wurtzite zinc monoxide, arsenic substituting for oxygen, uncharged, spin moment 1 μB per defect, 1e20 defects per cm³ / r²SCAN + T-matrix and Boltzmann transport (remark: this method missed its lab check; leaves out scattering by the defect's spin or reorientation) / average phonon-defect relaxation rate 1/τ at 1.5 THz, mass mismatch only 0.85 ns⁻¹ / average phonon-defect relaxation rate 1/τ at 2 THz, mass mismatch only 3.4 ns⁻¹ / average phonon-defect relaxation rate 1/τ at 3 THz, mass mismatch only 15 ns⁻¹ / average phonon-defect relaxation rate 1/τ at 4 THz, mass mismatch only 8.8 ns⁻¹
diamond (carbon), substitutional molybdenum impurity, 1 × 10²⁰ cm⁻³ defects in the -1 charge state, 1 unpaired electron each, excluding scattering by free carriers / HSE06 (partly with r²SCAN force constants) + T-matrix and Boltzmann transport (remark: the same calculation in r2SCAN missed its lab check on dopants that give free carriers; leaves out scattering by the defect's spin or reorientation; rough, as its electronic state depends on the k-points; the force constants are rough) / average phonon-defect relaxation rate 1/τ at 4 THz, mass mismatch only 3.1 ns⁻¹ / average phonon-defect relaxation rate 1/τ at 6 THz, mass mismatch only 35 ns⁻¹ / average phonon-defect relaxation rate 1/τ at 8 THz, mass mismatch only 540 ns⁻¹ / average phonon-defect relaxation rate 1/τ at 12 THz, mass mismatch only 150 ns⁻¹ / average phonon-defect relaxation rate 1/τ at 16 THz, mass mismatch only 67 ns⁻¹ / average phonon-defect relaxation rate 1/τ at 24 THz, mass mismatch only 75 ns⁻¹
zinc-blende indium monophosphide, tungsten substituting for indium, charge state +1, 2 unpaired electrons, free-carrier scattering neglected, defect concentration 1 × 10²⁰ cm⁻³ / PBEsol (partly with r²SCAN force constants) + T-matrix and Boltzmann transport (remark: the same calculation in r2SCAN missed its lab check on dopants that give free carriers; leaves out scattering by the defect's spin or reorientation) / average phonon-defect relaxation rate 1/τ at 0.5 THz, mass mismatch only 0.024 ns⁻¹ / average phonon-defect relaxation rate 1/τ at 1 THz, mass mismatch only 0.81 ns⁻¹ / average phonon-defect relaxation rate 1/τ at 1.5 THz, mass mismatch only 22 ns⁻¹ / average phonon-defect relaxation rate 1/τ at 2 THz, mass mismatch only 14 ns⁻¹ / average phonon-defect relaxation rate 1/τ at 3 THz, mass mismatch only 1.7 ns⁻¹
diamond-cubic germanium, substitutional phosphorus impurity, charge state +1, free-carrier scattering neglected, defect concentration 1 × 10²⁰ cm⁻³ / PBEsol (partly with r²SCAN force constants) + T-matrix and Boltzmann transport (remark: the same calculation in r2SCAN missed its lab check on dopants that give free carriers; the host's gap nearly or wholly closes in this functional) / average phonon-defect relaxation rate 1/τ at 0.5 THz, mass mismatch only 0.0045 ns⁻¹ / average phonon-defect relaxation rate 1/τ at 1 THz, mass mismatch only 0.078 ns⁻¹ / average phonon-defect relaxation rate 1/τ at 1.5 THz, mass mismatch only 0.57 ns⁻¹ / average phonon-defect relaxation rate 1/τ at 2 THz, mass mismatch only 3.7 ns⁻¹ / average phonon-defect relaxation rate 1/τ at 3 THz, mass mismatch only 16 ns⁻¹ / average phonon-defect relaxation rate 1/τ at 4 THz, mass mismatch only 3.5 ns⁻¹
cubic boron nitride, beryllium substituting for boron, charge state -1, free-carrier scattering neglected, defect concentration 1 × 10²⁰ cm⁻³ / r²SCAN + T-matrix and Boltzmann transport (remark: this method missed its lab check on dopants that give free carriers) / average phonon-defect relaxation rate 1/τ at 3 THz, mass mismatch only 0.00045 ns⁻¹ / average phonon-defect relaxation rate 1/τ at 4 THz, mass mismatch only 0.0015 ns⁻¹ / average phonon-defect relaxation rate 1/τ at 6 THz, mass mismatch only 0.0078 ns⁻¹ / average phonon-defect relaxation rate 1/τ at 8 THz, mass mismatch only 0.026 ns⁻¹ / average phonon-defect relaxation rate 1/τ at 12 THz, mass mismatch only 0.16 ns⁻¹ / average phonon-defect relaxation rate 1/τ at 16 THz, mass mismatch only 0.80 ns⁻¹
rhombohedral IGZO (R3m), germanium substituting for gallium, ordered cell, defect charge +1, defect density 1e20 cm⁻³, scattering by free carriers not included / r²SCAN + T-matrix and Boltzmann transport (remark: this method missed its lab check on dopants that give free carriers; the real, disordered material conducts heat much less well) / average phonon-defect relaxation rate 1/τ at 0.5 THz, mass mismatch only 9.9e-06 ns⁻¹ / average phonon-defect relaxation rate 1/τ at 1 THz, mass mismatch only 0.00016 ns⁻¹ / average phonon-defect relaxation rate 1/τ at 1.5 THz, mass mismatch only 0.00084 ns⁻¹ / average phonon-defect relaxation rate 1/τ at 2 THz, mass mismatch only 0.0026 ns⁻¹ / average phonon-defect relaxation rate 1/τ at 3 THz, mass mismatch only 0.0052 ns⁻¹ / average phonon-defect relaxation rate 1/τ at 4 THz, mass mismatch only 0.037 ns⁻¹
zinc-blende boron monophosphide, oxygen substituting for phosphorus, charge state +1, free-carrier scattering neglected, defect concentration 1 × 10²⁰ cm⁻³ / PBEsol (partly with r²SCAN force constants) + T-matrix and Boltzmann transport (remark: the same calculation in r2SCAN missed its lab check on dopants that give free carriers) / average phonon-defect relaxation rate 1/τ at 1.5 THz, mass mismatch only 0.0087 ns⁻¹ / average phonon-defect relaxation rate 1/τ at 2 THz, mass mismatch only 0.028 ns⁻¹ / average phonon-defect relaxation rate 1/τ at 3 THz, mass mismatch only 0.14 ns⁻¹ / average phonon-defect relaxation rate 1/τ at 4 THz, mass mismatch only 0.47 ns⁻¹ / average phonon-defect relaxation rate 1/τ at 6 THz, mass mismatch only 3.1 ns⁻¹ / average phonon-defect relaxation rate 1/τ at 8 THz, mass mismatch only 14 ns⁻¹
4H-carborundum, gold substituting for carbon, 4H structure, h site of the C sublattice, defect charge +1, 1 × 10^20 defects per cm³, scattering by free carriers omitted / r²SCAN + T-matrix and Boltzmann transport (remark: this method missed its lab check on dopants that give free carriers) / average phonon-defect relaxation rate 1/τ at 2 THz, mass mismatch only 5.2 ns⁻¹ / average phonon-defect relaxation rate 1/τ at 3 THz, mass mismatch only 70 ns⁻¹ / average phonon-defect relaxation rate 1/τ at 4 THz, mass mismatch only 860 ns⁻¹ / average phonon-defect relaxation rate 1/τ at 6 THz, mass mismatch only 130 ns⁻¹ / average phonon-defect relaxation rate 1/τ at 8 THz, mass mismatch only 62 ns⁻¹ / average phonon-defect relaxation rate 1/τ at 12 THz, mass mismatch only 79 ns⁻¹
zinc-blende AlAs (F-43m), S on As's site, charge +1, no free-carrier scattering, 1e20 defects/cm³ / HSE06 (partly with r²SCAN force constants) + T-matrix and Boltzmann transport (remark: the same calculation in r2SCAN missed its lab check on dopants that give free carriers) / average phonon-defect relaxation rate 1/τ at 0.5 THz, mass mismatch only 0.0051 ns⁻¹ / average phonon-defect relaxation rate 1/τ at 1 THz, mass mismatch only 0.085 ns⁻¹ / average phonon-defect relaxation rate 1/τ at 1.5 THz, mass mismatch only 0.46 ns⁻¹ / average phonon-defect relaxation rate 1/τ at 2 THz, mass mismatch only 1.7 ns⁻¹ / average phonon-defect relaxation rate 1/τ at 3 THz, mass mismatch only 14 ns⁻¹ / average phonon-defect relaxation rate 1/τ at 4 THz, mass mismatch only 40 ns⁻¹
alpha-gallia, arsenic substituting for gallium, charge state +2, free-carrier scattering neglected, defect concentration 1 × 10²⁰ cm⁻³ / HSE06 (partly with r²SCAN force constants) + T-matrix and Boltzmann transport (remark: the same calculation in r2SCAN missed its lab check on dopants that give free carriers) / average phonon-defect relaxation rate 1/τ at 1.5 THz, mass mismatch only 0.0015 ns⁻¹ / average phonon-defect relaxation rate 1/τ at 2 THz, mass mismatch only 0.0054 ns⁻¹ / average phonon-defect relaxation rate 1/τ at 3 THz, mass mismatch only 0.044 ns⁻¹ / average phonon-defect relaxation rate 1/τ at 4 THz, mass mismatch only 0.33 ns⁻¹ / average phonon-defect relaxation rate 1/τ at 6 THz, mass mismatch only 0.51 ns⁻¹ / average phonon-defect relaxation rate 1/τ at 8 THz, mass mismatch only 0.65 ns⁻¹
wurtzite BeO (P63mc), P on O's site, neutral, 1 unpaired electron, 1e20 defects/cm³ / PBEsol (partly with r²SCAN force constants) + T-matrix and Boltzmann transport (remark: the same calculation in r2SCAN missed its lab check; leaves out scattering by the defect's spin or reorientation; the change in the bonds probably reaches beyond the atoms calculated; from a small supercell, whose images affect the defect strongly; rough, as an atom is too loosely held to be harmonic) / average phonon-defect relaxation rate 1/τ at 3 THz, mass mismatch only 0.16 ns⁻¹ / average phonon-defect relaxation rate 1/τ at 4 THz, mass mismatch only 0.57 ns⁻¹ / average phonon-defect relaxation rate 1/τ at 6 THz, mass mismatch only 4.2 ns⁻¹ / average phonon-defect relaxation rate 1/τ at 8 THz, mass mismatch only 25 ns⁻¹ / average phonon-defect relaxation rate 1/τ at 12 THz, mass mismatch only 36 ns⁻¹ / average phonon-defect relaxation rate 1/τ at 16 THz, mass mismatch only 42 ns⁻¹
wurtzite gallium mononitride (P63mc), sodium substituting for gallium, charge state -2, free-carrier scattering neglected, defect concentration 1 × 10²⁰ cm⁻³ / HSE06 (partly with r²SCAN force constants) + T-matrix and Boltzmann transport (remark: the same calculation in r2SCAN missed its lab check on dopants that give free carriers) / average phonon-defect relaxation rate 1/τ at 1 THz, mass mismatch only 0.019 ns⁻¹ / average phonon-defect relaxation rate 1/τ at 1.5 THz, mass mismatch only 0.093 ns⁻¹ / average phonon-defect relaxation rate 1/τ at 2 THz, mass mismatch only 0.29 ns⁻¹ / average phonon-defect relaxation rate 1/τ at 3 THz, mass mismatch only 1.4 ns⁻¹ / average phonon-defect relaxation rate 1/τ at 4 THz, mass mismatch only 4.7 ns⁻¹ / average phonon-defect relaxation rate 1/τ at 6 THz, mass mismatch only 36 ns⁻¹
rock-salt magnesium monoxide, sodium substituting for magnesium, charge state -1, free-carrier scattering neglected, defect concentration 1 × 10²⁰ cm⁻³ / r²SCAN + T-matrix and Boltzmann transport (remark: this method missed its lab check on dopants that give free carriers) / average phonon-defect relaxation rate 1/τ at 2 THz, mass mismatch only 0.00026 ns⁻¹ / average phonon-defect relaxation rate 1/τ at 3 THz, mass mismatch only 0.0014 ns⁻¹ / average phonon-defect relaxation rate 1/τ at 4 THz, mass mismatch only 0.0050 ns⁻¹ / average phonon-defect relaxation rate 1/τ at 6 THz, mass mismatch only 0.036 ns⁻¹ / average phonon-defect relaxation rate 1/τ at 8 THz, mass mismatch only 0.34 ns⁻¹ / average phonon-defect relaxation rate 1/τ at 12 THz, mass mismatch only 0.37 ns⁻¹
β-trisilicon tetranitride (P63/m), carbon substituting for silicon, neutral defects at 1e20 cm⁻³ / r²SCAN + T-matrix and Boltzmann transport (remark: this method missed its lab check; this method makes the pure crystal's conductivity far too high) / average phonon-defect relaxation rate 1/τ at 2 THz, mass mismatch only 0.040 ns⁻¹ / average phonon-defect relaxation rate 1/τ at 3 THz, mass mismatch only 0.26 ns⁻¹ / average phonon-defect relaxation rate 1/τ at 4 THz, mass mismatch only 0.63 ns⁻¹ / average phonon-defect relaxation rate 1/τ at 6 THz, mass mismatch only 3.4 ns⁻¹ / average phonon-defect relaxation rate 1/τ at 8 THz, mass mismatch only 11 ns⁻¹ / average phonon-defect relaxation rate 1/τ at 12 THz, mass mismatch only 20 ns⁻¹
diamond cubic elemental silicon (Fd-3m), substitutional carbon impurity, neutral defects at 1e20 cm⁻³ / r²SCAN + T-matrix and Boltzmann transport (remark: this method missed its lab check) / average phonon-defect relaxation rate 1/τ at 1 THz, mass mismatch only 0.0084 ns⁻¹ / average phonon-defect relaxation rate 1/τ at 1.5 THz, mass mismatch only 0.044 ns⁻¹ / average phonon-defect relaxation rate 1/τ at 2 THz, mass mismatch only 0.14 ns⁻¹ / average phonon-defect relaxation rate 1/τ at 3 THz, mass mismatch only 0.95 ns⁻¹ / average phonon-defect relaxation rate 1/τ at 4 THz, mass mismatch only 5.6 ns⁻¹ / average phonon-defect relaxation rate 1/τ at 6 THz, mass mismatch only 22 ns⁻¹
zinc-blende indium monoarsenide, lithium substituting for indium, charge state -2, free-carrier scattering neglected, defect concentration 1 × 10²⁰ cm⁻³ / HSE06 (partly with r²SCAN force constants) + T-matrix and Boltzmann transport (remark: the same calculation in r2SCAN missed its lab check on dopants that give free carriers; the change in the bonds probably reaches beyond the atoms calculated) / average phonon-defect relaxation rate 1/τ at 0.5 THz, mass mismatch only 0.046 ns⁻¹ / average phonon-defect relaxation rate 1/τ at 1 THz, mass mismatch only 0.87 ns⁻¹ / average phonon-defect relaxation rate 1/τ at 1.5 THz, mass mismatch only 7.2 ns⁻¹ / average phonon-defect relaxation rate 1/τ at 2 THz, mass mismatch only 44 ns⁻¹
zinc-blende AlP (F-43m), In on Al's site, neutral, 1e20 defects/cm³ / PBEsol (partly with r²SCAN force constants) + T-matrix and Boltzmann transport (remark: the same calculation in r2SCAN missed its lab check) / average phonon-defect relaxation rate 1/τ at 1 THz, mass mismatch only 0.57 ns⁻¹ / average phonon-defect relaxation rate 1/τ at 1.5 THz, mass mismatch only 4.9 ns⁻¹ / average phonon-defect relaxation rate 1/τ at 2 THz, mass mismatch only 42 ns⁻¹ / average phonon-defect relaxation rate 1/τ at 3 THz, mass mismatch only 110 ns⁻¹ / average phonon-defect relaxation rate 1/τ at 4 THz, mass mismatch only 48 ns⁻¹ / average phonon-defect relaxation rate 1/τ at 6 THz, mass mismatch only 39 ns⁻¹
wurtzite aluminium nitride, sulfur substituting for nitrogen, charge state +1, free-carrier scattering neglected, defect concentration 1 × 10²⁰ cm⁻³ / r²SCAN + T-matrix and Boltzmann transport (remark: this method missed its lab check on dopants that give free carriers) / average phonon-defect relaxation rate 1/τ at 2 THz, mass mismatch only 0.052 ns⁻¹ / average phonon-defect relaxation rate 1/τ at 3 THz, mass mismatch only 0.28 ns⁻¹ / average phonon-defect relaxation rate 1/τ at 4 THz, mass mismatch only 1.0 ns⁻¹ / average phonon-defect relaxation rate 1/τ at 6 THz, mass mismatch only 8.2 ns⁻¹ / average phonon-defect relaxation rate 1/τ at 8 THz, mass mismatch only 23 ns⁻¹ / average phonon-defect relaxation rate 1/τ at 12 THz, mass mismatch only 14 ns⁻¹
zinc-blende GaAs (F-43m), Y on Ga's site, neutral, 1e20 defects/cm³ / r²SCAN + T-matrix and Boltzmann transport (remark: this method missed its lab check) / average phonon-defect relaxation rate 1/τ at 0.5 THz, mass mismatch only 0.00085 ns⁻¹ / average phonon-defect relaxation rate 1/τ at 1 THz, mass mismatch only 0.018 ns⁻¹ / average phonon-defect relaxation rate 1/τ at 1.5 THz, mass mismatch only 0.16 ns⁻¹ / average phonon-defect relaxation rate 1/τ at 2 THz, mass mismatch only 1.5 ns⁻¹ / average phonon-defect relaxation rate 1/τ at 3 THz, mass mismatch only 2.5 ns⁻¹ / average phonon-defect relaxation rate 1/τ at 4 THz, mass mismatch only 0.45 ns⁻¹
cubic boron monoarsenide (F-43m), antimony substituting for boron, 1 × 10²⁰ cm⁻³ defects in the +1 charge state, 1 unpaired electron each, excluding scattering by free carriers / HSE06 (partly with r²SCAN force constants) + T-matrix and Boltzmann transport (remark: the same calculation in r2SCAN missed its lab check on dopants that give free carriers; leaves out scattering by the defect's spin or reorientation; from a small supercell, whose images affect the defect strongly) / average phonon-defect relaxation rate 1/τ at 1.5 THz, mass mismatch only 0.60 ns⁻¹ / average phonon-defect relaxation rate 1/τ at 2 THz, mass mismatch only 2.5 ns⁻¹ / average phonon-defect relaxation rate 1/τ at 3 THz, mass mismatch only 35 ns⁻¹ / average phonon-defect relaxation rate 1/τ at 4 THz, mass mismatch only 130 ns⁻¹ / average phonon-defect relaxation rate 1/τ at 6 THz, mass mismatch only 37 ns⁻¹ / average phonon-defect relaxation rate 1/τ at 8 THz, mass mismatch only 47 ns⁻¹
zinc-blende gallium monophosphide (F-43m), sulfur substituting for phosphorus, charge state +1, free-carrier scattering neglected, defect concentration 1 × 10²⁰ cm⁻³ / r²SCAN + T-matrix and Boltzmann transport (remark: this method missed its lab check on dopants that give free carriers) / average phonon-defect relaxation rate 1/τ at 0.5 THz, mass mismatch only 2.2e-06 ns⁻¹ / average phonon-defect relaxation rate 1/τ at 1 THz, mass mismatch only 3.8e-05 ns⁻¹ / average phonon-defect relaxation rate 1/τ at 1.5 THz, mass mismatch only 0.00022 ns⁻¹ / average phonon-defect relaxation rate 1/τ at 2 THz, mass mismatch only 0.00092 ns⁻¹ / average phonon-defect relaxation rate 1/τ at 3 THz, mass mismatch only 0.0090 ns⁻¹
zinc-blende GeSi (F-43m), In on Si's site, ordered model, charge -1, no free-carrier scattering, 1e20 defects/cm³ / r²SCAN + T-matrix and Boltzmann transport (remark: this method missed its lab check on dopants that give free carriers; the real, disordered material conducts heat much less well) / average phonon-defect relaxation rate 1/τ at 0.5 THz, mass mismatch only 0.014 ns⁻¹ / average phonon-defect relaxation rate 1/τ at 1 THz, mass mismatch only 0.28 ns⁻¹ / average phonon-defect relaxation rate 1/τ at 1.5 THz, mass mismatch only 2.1 ns⁻¹ / average phonon-defect relaxation rate 1/τ at 2 THz, mass mismatch only 16 ns⁻¹ / average phonon-defect relaxation rate 1/τ at 3 THz, mass mismatch only 50 ns⁻¹ / average phonon-defect relaxation rate 1/τ at 4 THz, mass mismatch only 24 ns⁻¹